{"formula": "the gas-phase reaction ZrF(OMe)3 → Zr(OMe)3 + F", "xc": "PBE0-D3(BJ)", "d(Zr-F) to the leaving ligand in the reactant [Å]": 1.926, "Wiberg-Mayer bond order to the leaving group (total)": 0.76, "relaxed force constant of the dissociating bond [N/m]": 349, "Σq_Bader over the atoms of the leaving ligand, reactant state [e]": -0.74, "electronic dissociation energy to unrelaxed fragments [kJ mol⁻¹]": 661}
{"formula": "gas-phase reaction ZrF(OH)3 → Zr(OH)3 + F", "xc": "PBE0-D3(BJ)", "d(Zr-F) to the leaving ligand in the reactant [Å]": 1.917, "Wiberg-Mayer bond order to the leaving group (total)": 0.78, "relaxed force constant of the dissociating bond [N/m]": 363, "Σq_Bader over the atoms of the leaving ligand, reactant state [e]": -0.73, "electronic dissociation energy to unrelaxed fragments [kJ mol⁻¹]": 659}